Calculated properties

- reaction H2O* + O* → 2 OH* on Ru/Si-terminated CsCl-type RuSi(110) precovered with 14.4 Si per nm², slab area 0.97 × 10⁻¹⁴ cm² per cell: harmonic transition-state theory on rev-vdW-DF2 (remark: this method missed its lab check on clean surfaces' barriers; the surface itself rearranges; an adsorbed state may be short-lived) log10 of the backward rate constant in s⁻¹ (300 °C, per site at unit coverages) 6.2
- step HCOOH* → COOH* + H* on DMBD-precovered Ru(10-15) (1.2 DMBD/nm²), 1.69 nm² cell, dmbd: 2,3-dimethylbutadiene: harmonic transition-state theory on optB88-vdW//rev-vdW-DF2 (remark: the same calculation in rev-vdW-DF2 missed its lab check on clean surfaces' barriers) log10 of the backward rate constant in s⁻¹ (300 °C, per site at unit coverages) 2.7
- the reaction SiICH2CHCH2* → SiCH2CHCH2* + I* on Co/Si-terminated CoSi2(110): harmonic transition-state theory on r²SCAN+rVV10//rev-vdW-DF2 (remark: the same calculation in rev-vdW-DF2 missed its lab check on barriers) log10 of the backward rate constant in s⁻¹ (300 °C, per site at unit coverages) 4.9
- reaction Ir(cod)(Cp)* + O* → Ir(Cp)* + cyclo[CH(O)CH2CH2CHCHCH2CH2CH]* on Ir(211), cod: 1,5-cyclooctadiene: harmonic transition-state theory on r²SCAN+rVV10//rev-vdW-DF2 (remark: the same calculation in rev-vdW-DF2 missed its lab check on barriers; the saddle is only one stage's, and another may be higher; the barrier may be far too high, as the path may not begin at the reactant's lowest pose; DFT didn't follow the whole path) log10 of the backward rate constant in s⁻¹ (300 °C, per site at unit coverages) -25.4
- reaction NiCp(NO)* → Ni(Cp)* + NO* on Al-terminated NiAl(100): harmonic transition-state theory on rev-vdW-DF2 (remark: this method missed its lab check on barriers; it probably has a faster way to split; no saddle, as the path falls straight to the products) log10 of the backward rate constant in s⁻¹ (300 °C, per site at unit coverages) -1.5, log10 of the reaction probability per collision from the gas (300 °C) 0.0
- the reaction HCOOH* → HCO* + OH* on Mo(110) precovered with 7.1 CO per nm², 1.12 nm² cell: harmonic transition-state theory on r²SCAN+rVV10//rev-vdW-DF2 (remark: the same calculation in rev-vdW-DF2 missed its lab check on clean surfaces' barriers; the layer rearranges into a higher form than its reference, and a lower one may exist) log10 of the backward rate constant in s⁻¹ (300 °C, per site at unit coverages) -5.5
- Si3H8* + F* ⟶ SiH3SiH2SiH2* + HF* over the Si-terminated tetragonal-phase MoSi2(112) slab precovered with 14.5 F atoms per nm², slab area 1.24 × 10⁻¹⁴ cm² per cell: harmonic transition-state theory on optB88-vdW//rev-vdW-DF2 (remark: the same calculation in rev-vdW-DF2 missed its lab check on clean surfaces' barriers; the surface itself rearranges; an adsorbed state may be short-lived; the layer rearranges into a higher form than its reference, and a lower one may exist; the layer has a lower arrangement that the search missed; the barrier may be far too high, as the path may not begin at the reactant's lowest pose; may include a further rebuilding of the surface) log10 of the backward rate constant in s⁻¹ (300 °C, per site at unit coverages) -5.3
- SiCl3I* → SiCl2I* + Cl* on the Si/Ti-terminated C54-TiSi2(131) surface (lattice parameters a < b < c): harmonic transition-state theory on r²SCAN+rVV10//rev-vdW-DF2 (remark: the same calculation in rev-vdW-DF2 missed its lab check on barriers; it probably has a faster way to split; further bonds break past the saddle) log10 of the backward rate constant in s⁻¹ (300 °C, per site at unit coverages) -2.5, log10 of the reaction probability per collision from the gas (300 °C) 0.0